DFT results

Compound, Symmetry, Method, Remark, ΔHf [eV per atom]
Sc2SbS, R-3m, PBEsol, -, -1.45
La8In6AlTl, Fmm2, PET-MAD-S 1.6 (machine-learned potential), -, -0.62
PbZnTe2, C2/m, SevenNet-0 (machine-learned potential), -, -0.35
K2TcFCl5, I4mm, SevenNet-0 (machine-learned potential), -, -1.55
BaNi2Si, P6_3/mmc, HSE06, -, -0.43
IrNi6Cu, P4/mmm, HSE06, -, -0.01
In5N2P2Sb, R3m, PBEsol, -, 0.11
Bi2CF2, P-3m1, RPA@r2SCAN, doubtful: it includes the strain energy of another functional's geometry, -0.57
Sc2Rh4ZnAl, R-3m, LDA, doubtful: it includes the strain energy of another functional's geometry, -0.94
Zr6C2O, P4_2/mnm, LDA, doubtful: it includes the strain energy of another functional's geometry, -1.14
YSnGe, P6_3/mmc, HSE06, -, -0.39
MgLaYO4, Aem2, SevenNet-l3i5+D3(BJ) (machine-learned potential), -, -3.26
BaCuZn3, Pm-3m, PBEsol, -, -0.06
TaWMo2C4, P3m1, LDA, -, -0.26
Pb2YNbO6, C2/m, r2SCAN, -, -2.56
MnFeRhGe, F-43m, PET-OMat-S (machine-learned potential), -, -0.25
La3Au3AsP2H3, R3, WC, doubtful: it includes the strain energy of another functional's geometry, -0.86
PbSi4C7, Amm2, r2SCAN+rVV10, -, 1.15
Ta2Nb2Ru5Co, P-1, BEEF-vdW, doubtful: it includes the strain energy of another functional's geometry, -0.26
RbAlS2, Ama2, PBEsol, -, -1.29
MgTl2HfTe4, P4/nbm, LDA, doubtful: it includes the strain energy of another functional's geometry, -0.46
Ga4NPAs2, P3m1, HSE06, doubtful: it includes the strain energy of another functional's geometry, -0.25
STe2, Fmm2, PBEsol+D3(BJ), doubtful: it includes the strain energy of another functional's geometry, 0.15
Ru7IrNi2, P3m1, r2SCAN, -, 0.07